Calculated properties

Crystal  Space group  System  Method  Remark  Result
Na₂Cu(NO₃)₄  No. 14  -  r2SCAN meta-GGA  -  magnetization M 0.05 μB per atom
FeP2O7  P21/m  -  r2SCAN+U  -  cell volume per atom 14.1 Å³/atom
C₈H₂₀Cu₃N₂O₁₄P₄  No. 2  -  r2SCAN+rVV10  without LO-TO splitting  highest-frequency Γ mode without LO–TO splitting 3288 1/cm
TbAgSe₂  No. 109  -  HSE06 hybrid DFT  -  ni(900 K) 6.9e+15 per cm³
Ca₃ZnON₂  No. 123  300 K  r2SCAN meta-GGA  -  cubic anharmonic force as a percentage of the harmonic force at classical thermal displacements 18; percent of heat-carrying phonon scattering due to four-phonon processes 8; tunnelling contribution as a percentage of thermal conductivity 3
lithium yttrium double tungstate  No. 13  300 K  r2SCAN meta-GGA  -  lattice component of thermal conductivity (κl) 1.9 W/(m K); lattice contribution to thermal conductivity in the isotopically pure limit 1.9 W/(m K); polycrystalline lattice thermal conductivity (100 nm grain size) 1.7 W/(m K); thermal diffusivity α (lattice only) 0.74 mm²/s; constant-volume heat capacity 2.52 MJ/(m³ K); anharmonic phonon linewidth as a percentage of phonon frequency (weighted by heat capacity) 4.1
Ba₃Nb₂O₇  No. 139  -  r2SCAN meta-GGA  -  intraband plasma frequency Ωp 3.3 eV; ⟨v_F²⟩^(1/2) 0.53 ×10⁶ m/s; sum of the spin-up and spin-down DOS at the Fermi energy 0.22 per eV per atom; electron-phonon coupling parameter λep 0.20; transport EPC parameter 0.25; median phonon energy weighted by α_tr²F(ω)/ω 42 meV
Ti₂Ru₃As₂  No. 160  300 K  r2SCAN meta-GGA  -  lattice contribution to the thermal conductivity parallel to a 12 W/(m K); lattice thermal conductivity along [010] 12 W/(m K); lattice thermal conductivity along [001] 9.1 W/(m K)
sulvanite Cu₃NbTe₄  -  negative charge carriers (e⁻)  r2SCAN + SOC  The undoped crystal's own electrons and holes change the coefficient by 10 μV/K or more up to 10¹⁸ per cm³ at 900 K, and the second set's often at heavier doping and lower temperature too. Those values hang on the gap, and on giving electrons and holes the same relaxation time. r2SCAN usually makes a gap too narrow. HSE06 gives these bands a gap of 1.41 eV  thermoelectric power (TEP) at 600 K with doping of 1e+18 per cubic centimetre -692 μV K⁻¹; thermoelectric power (TEP) at 600 K with doping of 1e+19 per cubic centimetre -494 μV K⁻¹; thermoelectric power (TEP) at 600 K with doping of 1e+20 per cubic centimetre -298 μV K⁻¹; thermoelectric power (TEP) at 600 K with doping of 1e+21 per cubic centimetre -121 μV K⁻¹
Cs2Lu7CCl18  R-3  -  r2SCAN+rVV10  has imaginary modes; may be too low, without LO-TO splitting  phonon cut-off frequency ν_max 455 1/cm
Rb₂LiGaF₆  No. 166  -  r2SCAN meta-GGA  -  frequency ω of the strongest infrared-active mode 243 1/cm; integrated IR intensity (strongest peak) 459 km/mol; sum of IR intensities 2139 km/mol; ωLO,max 554 1/cm
germanium(II) sulfide  No. 11  -  r2SCAN+rVV10  -  average on-site IFC (Ge) 107 N/m; average on-site IFC (S) 108 N/m
tantalum heminitride  No. 162  -  PBEsol + SOC  -  superconducting transition temperature for μ* = 0.10 0.61 K; superconducting transition temperature for μ* = 0.16 0.00 K
Ba₂Sr(PO₄)₂  No. 166  p-type conduction  r2SCAN + SOC  -  maximum power factor per unit relaxation time (PF/τ) at room temperature 13 ×10¹⁰ W/(m K² s); maximum power factor per unit relaxation time (PF/τ) at 600 K 22 ×10¹⁰ W/(m K² s); maximum power factor per unit relaxation time (PF/τ) at 900 K 22 ×10¹⁰ W/(m K² s)
MgRuO₄  No. 14  -  r2SCAN meta-GGA  -  rms atomic displacement of magnesium per Cartesian direction at 298 K 0.076 Å; rms atomic displacement of ruthenium per Cartesian direction at 298 K 0.066 Å; rms atomic displacement of oxygen per Cartesian direction at 298 K 0.076 Å
triiron tetraoxide  No. 74  -  r2SCAN+U  -  NN Fe–O separation 1.88 Å